Computed values

According to r²SCAN, the vacancy-magnesium pair ($\mathrm{V_{N}}$–$\mathrm{Mg_{B}}$) in zinc-blende BN (charge -2) (remark: such values missed their lab check, which had only other elements; the ground state's spin is unsure) has an initial-state ΔBE(B 1s) vs. defect-free crystal (single atom at r = 1.5 Å from defect center) of -1.92 eV, an initial-state B 1s core-level shift (CLS) in binding energy vs. pristine bulk, mean over 2 atoms 1.9 Å from the defect centre of -2.02 eV, a mean B 1s BE shift vs. defect-free bulk in the initial-state approximation (2 atoms 2.7 Å from the defect centre, lower-valued of 2 groups at this distance) of -1.79 eV and an initial-state ΔE$_{B}$(B 1s) w.r.t. perfect crystal (avg. of 2 atoms at r = 2.7 Å from defect center, higher-valued of 2 site types at this r) of -1.25 eV.